Simulation summary

At the MACE-MPA-0 (machine-learned potential) level, iron cobalt boride (FeCoB2) (No. 31) shows a lowest zone-center optical phonon frequency (negative if imaginary) of 183.9 cm⁻¹.
At the PET-OMAD-S (machine-learned potential) level, Al2CS (No. 166) shows a lowest zone-center optical phonon frequency (negative if imaginary) of 105.4 cm⁻¹.
According to PET-MAD-S 1.6+D3(BJ) (machine-learned potential), tin zinc selenide (SnZnSe2) (No. 160) has a lowest zone-center optical phonon frequency (negative if imaginary) of 39.70 cm⁻¹.
At the PBE+D4 level, indium gallium selenide (InGaSe3) (No. 160) shows a lowest zone-center optical phonon frequency (negative if imaginary) of 31.44 cm⁻¹.
At the SevenNet-0 (machine-learned potential) level, the Pt-Au-Sn compound PtAuSn8 (No. 21) shows a lowest zone-center optical phonon frequency (negative if imaginary) of 21.47 cm⁻¹.
According to PBEsol, VCrSe2 (P-3m1) (remark: not the ground state) has a lowest zone-center optical phonon frequency (negative if imaginary) of 171.3 cm⁻¹.
At the MACE-MPA-0 (machine-learned potential) level, rhodium iridium oxide (RhIrO4) (No. 65) shows a lowest zone-center optical phonon frequency (negative if imaginary) of 114.9 cm⁻¹.
At the SevenNet-0 (machine-learned potential) level, Li4Mg (C2/m) shows a lowest zone-center optical phonon frequency (negative if imaginary) of 107.8 cm⁻¹.